First-principles data

crystal & system & theory & remark & result \\
\hline
amorphous indium gallium oxide with an atomic In:Ga ratio of 1:5 & Ga atom (bonded to 5 O; 2.43 Å from the defect) at interstitial H (charge -1; as a hydroxyl; nearest metals Ga at 2.4 Å, In at 2.6 Å, Ga at 2.6 Å, Ga at 2.9 Å and In at 3.2 Å) & HSE06 on r2SCAN geometries & such values missed their lab check; a learned potential made the glass; metals trap two of the electrons, and in HSE06 such forms are almost never as stable as charge +1; includes a lasting rearrangement of the glass & ⁷¹Ga quadrupole coupling C_Q (eQV_zz/h) 12.3 MHz \\
amorphous gallium zinc oxide with an atomic Ga:Zn ratio of 1:1 & Ga atom (bonded to 5 O; 3.49 Å from the defect) at an O vacancy holding two H (charge +2; as one H on metal and a hydroxyl; the missing O was bonded to 2 Ga and 1 Zn; nearest metals Ga at 1.5 Å, Zn at 2.4 Å, Ga at 2.5 Å, Zn at 3.1 Å and Zn at 3.3 Å) & DFT-r2SCAN & such values missed their lab check; a learned potential made the glass & ⁷¹Ga quadrupole coupling C_Q (eQV_zz/h) 7.9 MHz; electric field gradient asymmetry parameter 0.75 \\
amorphous Ga-Zn oxide (Ga:Zn = 2:1) & Ga atom (bonded to 5 O; 3.67 Å from the defect) at an O vacancy holding one H (charge -1; as H on metal; the missing O was bonded to 3 Ga; nearest metals Ga at 1.5 Å, Ga at 1.7 Å, Ga at 2.1 Å, Zn at 3.6 Å and Ga at 3.6 Å) & HSE06 on r2SCAN geometries & such values missed their lab check; a learned potential made the glass; metals trap two of the electrons & ⁷¹Ga quadrupole coupling C_Q (eQV_zz/h) -20.6 MHz \\
amorphous indium gallium oxide with an atomic In:Ga ratio of 2:1 & Ga atom (bonded to 4 O at 1.83 to 1.90 Å), pristine, quenched model 6 & HSE06 on r2SCAN geometries & such values missed their lab check; a learned potential made the glass & ⁷¹Ga quadrupole coupling C_Q (eQV_zz/h) 10.3 MHz \\
amorphous In-Ga-Zn oxide (In:Ga:Zn = 3:2:1) & Ga atom (bonded to 5 O at 1.85 to 2.04 Å), defect-free, quenched sample 3 & HSE06 on r2SCAN geometries & such values missed their lab check; a learned potential made the glass & ⁷¹Ga quadrupole coupling C_Q (eQV_zz/h) 10.3 MHz \\
amorphous In-Ga-Zn oxide (In:Ga:Zn = 1:4:1) & Ga atom (bonded to 4 O; 3.93 Å from the defect) at interstitial H (charge +1; as a hydroxyl; nearest metals Ga at 2.4 Å, Ga at 2.4 Å, Zn at 2.4 Å, Ga at 2.8 Å and Zn at 3.1 Å) & HSE06 on r2SCAN geometries & such values missed their lab check; a learned potential made the glass & ⁷¹Ga quadrupole coupling C_Q (eQV_zz/h) 16.3 MHz \\
amorphous indium gallium oxide with an atomic In:Ga ratio of 1:2 & Ga atom (bonded to 5 O at 1.84 to 2.21 Å), pristine, quenched model 5 & HSE06 on r2SCAN geometries & such values missed their lab check; a learned potential made the glass & ⁷¹Ga quadrupole coupling C_Q (eQV_zz/h) 17.4 MHz \\
amorphous InGaZnO4 & Ga atom (bonded to 4 O; 3.96 Å from the defect) at an O vacancy with one H 3.4 Å away (charge -1; as H on metal; the missing O was bonded to 3 In and 1 Ga; the metals nearest to the vacant site are Ga at 1.5 Å, Zn at 1.9 Å, Ga at 2.2 Å, Zn at 3.2 Å and Ga at 3.3 Å) & HSE06 on r2SCAN geometries & such values missed their lab check; a learned potential made the glass; metals trap two of the electrons, and in HSE06 such forms are almost never as stable as charge +1 & ⁷¹Ga quadrupole coupling C_Q (eQV_zz/h) -14.9 MHz \\
amorphous Ga2O3 & Ga atom (bonded to 5 O; 3.71 Å from the defect) at an O vacancy holding one H (charge +1; as H on metal; the missing O was bonded to 3 Ga; nearest metals Ga at 1.7 Å, Ga at 1.9 Å, Ga at 2.8 Å, Ga at 2.9 Å and Ga at 3.2 Å) & HSE06 on r2SCAN geometries & such values missed their lab check; a learned potential made the glass & ⁷¹Ga quadrupole coupling C_Q (eQV_zz/h) 18.3 MHz \\
amorphous In-Ga oxide (In:Ga = 3:1) & Ga atom (bonded to 4 O; 3.20 Å from the defect) at two interstitial H from a split H2 (charge 0; as one H on metal and a hydroxyl; the metals nearest to either H are In at 1.9 Å, In at 2.4 Å, Ga at 2.4 Å, In at 2.5 Å and In at 2.9 Å) & HSE06 on r2SCAN geometries & such values missed their lab check; a learned potential made the glass & ⁷¹Ga quadrupole coupling C_Q (eQV_zz/h) 12.5 MHz \\
amorphous gallium zinc oxide with an atomic Ga:Zn ratio of 5:1 & Ga atom (bonded to 6 O; 3.53 Å from the defect) at an O vacancy (charge 0; the missing O was bonded to 3 Ga and 1 Zn; nearest metals Ga at 1.6 Å, Ga at 1.8 Å, Ga at 2.1 Å, Zn at 2.7 Å and Ga at 3.5 Å) & DFT-r2SCAN & such values missed their lab check; a learned potential made the glass & ⁷¹Ga quadrupole coupling C_Q (eQV_zz/h) 13.6 MHz; electric field gradient asymmetry parameter 0.47 \\
amorphous mixed oxide of indium, gallium and zinc in the atomic proportions 2:3:1 & Ga atom (bonded to 4 O; to 5 O without the defect; 3.01 Å from the defect) at an O vacancy (charge +2; the missing O was bonded to 1 In and 2 Ga; nearest metals Ga at 2.0 Å, In at 2.0 Å, Ga at 3.0 Å, Ga at 3.1 Å and Ga at 3.5 Å) & HSE06 on r2SCAN geometries & such values missed their lab check; a learned potential made the glass & ⁷¹Ga quadrupole coupling C_Q (eQV_zz/h) -26.8 MHz \\
amorphous Ga-Zn oxide (Ga:Zn = 1:5) & Ga atom (bonded to 4 O at 1.83 to 1.88 Å), defect-free, quenched sample 3 & DFT-r2SCAN & such values missed their lab check; a learned potential made the glass & ⁷¹Ga quadrupole coupling C_Q (eQV_zz/h) 15.6 MHz; electric field gradient asymmetry parameter 0.61 \\
amorphous mixed oxide of indium, gallium and zinc in the atomic proportions 1:3:2 & Ga atom (bonded to 4 O; 3.20 Å from the defect) at an O vacancy with one H 3.9 Å away (charge -1; as H on metal; the missing O was bonded to 1 Ga and 3 Zn; the metals nearest to the vacant site are Ga at 1.6 Å, Zn at 1.6 Å, Ga at 2.0 Å, Ga at 3.2 Å and Ga at 3.3 Å) & HSE06 on r2SCAN geometries & such values missed their lab check; a learned potential made the glass; it may ionize in a larger cell; metals trap two of the electrons, and in HSE06 such forms are almost never as stable as charge +1 & ⁷¹Ga quadrupole coupling C_Q (eQV_zz/h) 13.4 MHz \\
amorphous mixed oxide of indium, gallium and zinc in the atomic proportions 2:1:3 & Ga atom (bonded to 5 O; 2.99 Å from the defect) at an O vacancy (charge +2; the missing O was bonded to 2 In and 1 Zn; nearest metals In at 2.3 Å, In at 2.5 Å, Zn at 2.8 Å, Ga at 2.9 Å and Ga at 3.0 Å) & HSE06 on r2SCAN geometries & such values missed their lab check; a learned potential made the glass & ⁷¹Ga quadrupole coupling C_Q (eQV_zz/h) -14.5 MHz \\
amorphous mixed oxide of indium, gallium and zinc in the atomic proportions 1:2:1 & Ga atom (bonded to 4 O at 1.81 to 1.93 Å), pristine, quenched model 7 & DFT-r2SCAN & such values missed their lab check; a learned potential made the glass & ⁷¹Ga quadrupole coupling C_Q (eQV_zz/h) 19.0 MHz; electric field gradient asymmetry parameter 0.46 \\
amorphous In-Ga-Zn oxide (In:Ga:Zn = 1:1:2) & Ga atom (bonded to 4 O; 3.26 Å from the defect) at an O vacancy holding one H (charge -1; as H on metal; the missing O was bonded to 1 Ga and 2 Zn; nearest metals Zn at 1.6 Å, Ga at 1.7 Å, Zn at 2.1 Å, Zn at 3.2 Å and Ga at 3.3 Å) & LAK on r2SCAN geometries & such values missed their lab check; a learned potential made the glass; it may ionize in a larger cell; metals trap two of the electrons, and in HSE06 such forms are almost never as stable as charge +1; the sign means little, as η is near 1 & ⁷¹Ga quadrupole coupling C_Q (eQV_zz/h) 7.7 MHz \\